Computed values

r2SCANh predicts that Zn2SiSe4 [I-42m] has a magnetization M of 0.00 Bohr magnetons per atom. r2SCAN+U gives AgMoO2F4 [C2/m] a magnetization M of 0.12 Bohr magnetons per atom.